DFT results

Crystal & Symmetry & Functional & Remark & Enthalpy of mixing ΔH$_{mix}$ from the F-43m end members MgSe and CdSe [meV atom⁻¹] \\
\hline
MgCdSe2 & P-4m2 & HSE & doubtful: it includes the strain energy of another functional's geometry & 1.256 \\